Computed values

With PET-OMat-S (machine-learned potential), we obtain for Nb2Pt5Al (Pmmm) a V/N of 16.0 Å³ per atom.

With r2SCAN meta-GGA, we obtain for brookite TiO2 ((001) in-plane biaxial strain of +0.75%) a CBM effective mass of 1.43 m_e. In experiments on unstrained TiO2 (anatase, I41/amd), the electron mass is 1 m_e (approximate).